Computed values

Compound  Symmetry  Case  Functional  Remark  Result  experiment
Ge2Si  Imma  +0.75% shear strain between [001] and [100]  DFT-r2SCAN  -  directional harmonic mean hole mass ⟨1/m_h*⟩⁻¹ 0.128 m₀; E_strained − E_unstrained 0.260 meV atom⁻¹; shear stress τ 0.543 GPa  -
YScTa₂O₈  P2  +0.8% [010] uniaxial strain  DFT-PBE  doubtful  directional harmonic mean hole mass ⟨1/m_h*⟩⁻¹ 2.646 m₀  -
Ba2CaZr3O9  P-3m1  -  DFT-PBEsol  doubtful  directional harmonic mean hole mass ⟨1/m_h*⟩⁻¹ 1.236 m₀  -
Ba₂TiSnO₆  Pmm2  +1.6% [001] uniaxial strain, lateral dimensions fixed  DFT-PBE  doubtful  directional harmonic mean hole mass ⟨1/m_h*⟩⁻¹ 1.192 m₀  -
TlReS4  I41/amd  at 1 GPa  DFT-PBE  -  directional harmonic mean hole mass ⟨1/m_h*⟩⁻¹ 0.678 m₀  -
MgCd₂ZnO₄  Pm  +1% [001] uniaxial strain  DFT-PBEsol  -  directional harmonic mean hole mass ⟨1/m_h*⟩⁻¹ 0.356 m₀; E_strained − E_unstrained 0.364 meV atom⁻¹; uniaxial tensile stress (negative in compression) 0.827 GPa  -
HT-LiCoO₂  -  -1% isotropic strain within the (112̄0) plane  GLLB-SC  doubtful  directional harmonic mean hole mass ⟨1/m_h*⟩⁻¹ 4.152 m₀  -
Li₄SrSe₂I₂  P4/mmm  -  DFT-PBE  -  directional harmonic mean hole mass ⟨1/m_h*⟩⁻¹ 0.690 m₀  -
Pb₂ZrTiO₆  Pmm2  -  DFT (LDA)  doubtful: the cell's symmetry or starting geometry may have kept it from a lower structure  directional harmonic mean hole mass ⟨1/m_h*⟩⁻¹ 0.495 m₀  -
wurtzite AlSb  -  +0.75% isotropic strain within the (0001) plane  PBE+D3  -  directional harmonic mean hole mass ⟨1/m_h*⟩⁻¹ 0.223 m₀  unstrained AlSb (zincblende, F-43m): hole mass = 0.4 m_e (300 K)
Pb₂InTaO₆  Pmm2  -  DFT-PBE  doubtful  directional harmonic mean hole mass ⟨1/m_h*⟩⁻¹ 0.678 m₀  -
In2AlGaO6  R3  -  DFT-PBEsol  -  directional harmonic mean hole mass ⟨1/m_h*⟩⁻¹ 1.677 m₀  -
ZrTi₃O₈  P4̄m2  -1.2% isotropic strain within the (110) plane  DFT-PBE  doubtful  directional harmonic mean hole mass ⟨1/m_h*⟩⁻¹ 2.693 m₀  -
Pb₃Zr₂O₇  I4/mmm  at 12 GPa  DFT-PBE  -  directional harmonic mean hole mass ⟨1/m_h*⟩⁻¹ 0.472 m₀  -
NaInW₂O₈  P2  using the CuInW₂O₈ cell parameters  PBE+U  doubtful  directional harmonic mean hole mass ⟨1/m_h*⟩⁻¹ 2.627 m₀  -
Pb₃HfZr₂O₉  Cmmm  -  DFT-PBE  doubtful  directional harmonic mean hole mass ⟨1/m_h*⟩⁻¹ 0.518 m₀  -
In₅GaTe₂Se₄  -  two-dimensional crystal, biaxially strained in plane by +1.5%  DFT-PBEsol  -  directional harmonic mean hole mass ⟨1/m_h*⟩⁻¹ 0.253 m₀; E_strained − E_unstrained 2.611 meV atom⁻¹; average in-plane stress (tensile positive) 0.954 N/m  -
YSc₂Al₃N₆  C2/m  -1% isotropic strain within the (001) plane  DFT-r2SCAN  -  directional harmonic mean hole mass ⟨1/m_h*⟩⁻¹ 0.464 m₀  -
HfTi₃O₈  Cm  ε_biax = +3.6% in the (001) plane, all other strains zero  DFT-PBE  -  directional harmonic mean hole mass ⟨1/m_h*⟩⁻¹ 1.543 m₀  -
Sc3Ga2AlN6  P3m1  +3% biaxial strain in the (0001) plane, other dimensions held  DFT-PBE  doubtful  directional harmonic mean hole mass ⟨1/m_h*⟩⁻¹ 3.040 m₀  -
WMo3Te8  Imm2  -  rev-vdW-DF2  doubtful  directional harmonic mean hole mass ⟨1/m_h*⟩⁻¹ 1.507 m₀  -
BiCl3  -  sheet, -1.6% uniaxial strain in its plane, at right angles to a shortest lattice vector  DFT-PBE  doubtful  directional harmonic mean hole mass ⟨1/m_h*⟩⁻¹ 8.882 m₀  -
ScInN2  P3m1  -  DFT-PBEsol  -  directional harmonic mean hole mass ⟨1/m_h*⟩⁻¹ 0.406 m₀  -
GaAl₂N₃  P3m1  +0.75% isotropic strain within the (101̄0) plane  DFT-PBE  doubtful  directional harmonic mean hole mass ⟨1/m_h*⟩⁻¹ 0.553 m₀  -
HfZr₂SiO₈  I4̄2m  using the HfZr₂TiO₈ cell parameters  DFT-PBEsol  -  directional harmonic mean hole mass ⟨1/m_h*⟩⁻¹ 2.026 m₀  -
Ga₄B₃P₇  Cm  +1.5% [001] uniaxial strain  DFT (LDA)  -  directional harmonic mean hole mass ⟨1/m_h*⟩⁻¹ 0.266 m₀  -
Ti₂N₂O  Cmc2₁  ε_biax = -3% in the (100) plane, all other strains zero  DFT-r2SCAN  -  directional harmonic mean hole mass ⟨1/m_h*⟩⁻¹ 2.507 m₀  -
Pb2TiSnO6  P4/mmm  -  DFT-PBE  -  directional harmonic mean hole mass ⟨1/m_h*⟩⁻¹ 0.479 m₀  -
Ba2HfZrO6  Fm-3m  +3% uniaxial strain along [110]  DFT-PBE  -  directional harmonic mean hole mass ⟨1/m_h*⟩⁻¹ 1.257 m₀; E_strained − E_unstrained 9.272 meV atom⁻¹; uniaxial tensile stress (negative in compression) 6.727 GPa  -
Sc₂In₂GaN₅  Cm  sheared by +1.5% between the [100] and [010] axes  DFT-PBEsol  -  directional harmonic mean hole mass ⟨1/m_h*⟩⁻¹ 0.475 m₀; E_strained − E_unstrained 0.550 meV atom⁻¹; shear stress τ 1.029 GPa  -
BeLa₂Sb₂Te  P6̄m2  at 3 GPa  DFT-PBE  -  directional harmonic mean hole mass ⟨1/m_h*⟩⁻¹ 0.421 m₀  -
CsSrI₃  Cm  -  WC  doubtful  directional harmonic mean hole mass ⟨1/m_h*⟩⁻¹ 1.333 m₀  -